Simulation summary

crystal  symmetry  method  remark  E_form [eV per atom]
Al3Co3TiTa  Pmm2, #25  AM05  doubtful: it includes the strain energy of another functional's geometry  -0.3